{"formula": "K2PdC2", "sg": "P-3m1", "xc": "PBE", "remark": "doubtful", "mh* (harmonic average over directions) [m_e]": 0.719}
{"formula": "niobium metal (Nb)", "sg": "Im-3m", "xc": "PBE", "remark": "doubtful", "electronic DOS in a window of about ±0.4 eV centered on the Fermi energy [states/eV per atom]": 1.409}
{"formula": "D022 titanium trialuminide", "xc": "EAM (force field)", "remark": "doubtful: it relaxed to a cell whose proportions differ from the given one's by over 8%", "volume per atom [Å³/atom]": 17.1}
{"formula": "BeZnS2", "sg": "P6_3mc", "xc": "PET-OMat-S (machine-learned potential)", "ΔEf [eV/atom]": -0.89}